Simulation summary

Compound  Symmetry  Case  Method  Remark  Result
AlB2-type YB2  P6/mmm  -  DFT-r2SCAN  -  average DOS within approximately ±0.2 eV of the Fermi level 0.286 states/eV per atom; avg. Fermi velocity v_F 6.487 10⁵ m/s
SnGe  F-43m  -  WC  -  average DOS within approximately ±0.2 eV of the Fermi level 0.048 states/eV per atom
iridium sulfide (IrS2)  P42/mnm, tetragonal  -  SCAN  -  average DOS within approximately ±0.2 eV of the Fermi level 0.803 states/eV per atom
palladium copper antimonide (Pd2CuSb)  P3m1, trigonal  -  DFT-PBEsol  -  average DOS within approximately ±0.2 eV of the Fermi level 0.455 states/eV per atom; avg. Fermi velocity v_F 5.219 10⁵ m/s; Drude plasma energy ħω_p averaged over directions 5.217 eV; ab-plane unscreened plasma frequency 5.638 eV; Drude plasma frequency for light polarized along c 4.250 eV; ρ_0λ averaged over transport directions 12.05 10⁻¹⁶ Ω m²
L11 PtCu  R-3m, rhombohedral  uniaxial strain ∥ [0001]: +1.5%  DFT-PBE  doubtful  average DOS within approximately ±0.2 eV of the Fermi level 0.433 states/eV per atom; uniaxial stress (+ tensile, − compressive) 3.439 GPa
MgAu intermetallic  P4/nmm, tetragonal  -  DFT-r2SCAN  -  average DOS within approximately ±0.2 eV of the Fermi level 0.337 states/eV per atom; avg. Fermi velocity v_F 9.698 10⁵ m/s; Drude plasma energy ħω_p averaged over directions 7.743 eV; ab-plane unscreened plasma frequency 8.044 eV; Drude plasma frequency for light polarized along c 7.102 eV; ρ_0λ averaged over transport directions 9.721 10⁻¹⁶ Ω m²
TiTaGe2  P4/mmm  -  DFT (LDA)  -  average DOS within approximately ±0.2 eV of the Fermi level 0.764 states/eV per atom
cubic ReO3  -  at a pressure of 10 GPa  revPBE  -  average DOS within approximately ±0.2 eV of the Fermi level 0.210 states/eV per atom; avg. Fermi velocity v_F 8.962 10⁵ m/s